At the DD-r²SCAN level, Pb on Zn's site in wurtzite ZnO (space group P63mc) (net spin 1 μB at charge +1 and 0 μB at charge 0) shows an ε(0/+1) − Ev of 1.89 eV and an Ec − ε(0/+1) of 1.46 eV.
At the RPBE//r²SCAN+rVV10 level, the reaction Mg* + 2 Cl* + CH3COOH(g) → Mg vacancy + MgCl(CH3COO)(g) + HCl(g) at a top Mg atom (originally bonded to 5 Cl) on MgCl2(10-14) (1.56 nm² cell) (remark: r2SCAN+rVV10 missed its lab check on which materials etch) shows an energy change of the overall reaction per etched atom of 1.81 eV.
According to ωB97M-V/SMD//B3LYP-D4, the reaction of the NH2O⁻ ion with Si(GeH3)3-H (a cluster model of SiGe) in water that breaks the Si-H bond (extra explicit waters: 3, etchant: 1 M, mechanism: associative) (remark: this method missed its lab check; the change with temperature is unreliable) has a maximum Gibbs energy rise from the reactants or any minimum to a later transition state at 80 °C of 84.9 kJ/mol and a lg(k/s⁻¹) per bond from Eyring theory at 80 °C and c(etchant) = 1 mol/L of 0.3.
At the PBEsol level, layered hexagonal (held flat) AlN with Zn on 8.33% of the cation sites and Ti on 8.33% of the cation sites (clamped to the wurtzite phase's (0001) plane at +3% biaxial strain, one quasi-random Al40Zn4Ti4N48 cell) (remark: the same calculation in HSE06 missed its lab check) shows a calculated energy gap (counting any defect levels) of 1.19 eV.